Simulation summary

[HSE06 (relaxed in HSE06)] O2 interstitial in amorphous InGaZnO4, at a site beside a void where it rests at charge 0 as a triplet O2 molecule, with O bonded to Zn at 2.47 Å, and O bonded to In at 2.52 Å, In at 2.59 Å (remark: a learned potential made the glass; not checked against measurements, and a related check on crystals missed; one site in one model): transition level ε(0/-2) measured down from the CBM = 0.81 eV
[HSE06 (relaxed in HSE06)] F_O in amorphous In-Ga-Zn-O (In:Ga:Zn = 1:3:2), O site, original bond lengths Ga–O 1.84 Å, Zn–O 1.98 Å, Ga–O 2.01 Å, Zn–O 2.16 Å (remark: a learned potential made the glass; not checked against measurements; one site in one model): transition level ε(+1/-1) measured down from the CBM = -0.48 eV
[DFT (r2SCAN)] N_O in amorphous In-Ga-Zn-O (In:Ga:Zn = 1:1:2), oxygen position formerly bound to one gallium (1.83 Å) and three zinc atoms (1.95, 1.97, 2.05 Å) (remark: a learned potential made the glass; not checked against measurements, and a related check on crystals missed; a single hole may be bound too weakly; one site in one model): transition level ε(0/-1) measured down from the CBM = 0.86 eV, transition level ε(0/-1) measured from the VBM = 0.54 eV
[DFT (r2SCAN)] peroxide-type STH defect (q = +2) in a-InGaZnO (In/Ga/Zn = 4/1/1), on atoms within a few angstroms of one oxygen site at the valence band top, originally bonded to zinc at 1.98 Å and indium at 2.05 and 2.13 Å (remark: a learned potential made the glass; not checked against measurements, and a related check on crystals missed; one site in one model): transition level ε(+2/0) measured down from the CBM = 1.10 eV, transition level ε(+2/0) measured from the VBM = 0.12 eV